Computed values

Task: estimate the DFT-r2SCAN result for TiZnGe (space group #139).
Answer: net magnetization 0.00 μB per atom

Q: What does DFT-r2SCAN give for La6Cu5Sb8 (space group #82)?
A: The enthalpy of formation is -0.99 eV/atom.

Q: What does the study of adsorption in the RPA (on RPBE's orbitals and structures) give for Pt3Ga2Si4 (11-1) (space group #12)?
A: The RPA site-preference energy of CO (top minus best other site) is -0.11 eV.

Q: What does DFT-HSE06 give for Mg13Co3O16 (space group #221)?
A: The net magnetization is 0.00 μB per atom.

Q: What does DFT-r2SCAN give for MnPt (101) (space group #123)?
A: The E_ad of H using r²SCAN is -0.58 eV, the E_ad of S using r²SCAN is -1.79 eV and the E_ads(H) − E_ads(S) (r2SCAN) is 1.21 eV.

Q: What does HSE06, as a correction to r2SCAN+rVV10 give for Na2SrTeI2 (001) (space group #139) (against: InP)?
A: The HSE06 ionisation potential (IP) is 5.19 eV and the E_vac − E_C (HSE06) is 1.99 eV.

Task: estimate the DFT-r2SCAN result for Li7AlNb2O10 (space group #2).
Answer: enthalpy of formation -2.68 eV/atom

Q: What does derived from a search for surface states (r2SCAN+rVV10) give for ordered Cd0.5Zn0.5Te0.25Se0.75 (space group #5) (remark: may differ on a face or cut of like energy)?
A: The surface-to-bulk band gap ratio (semilocal DFT) is 100 %.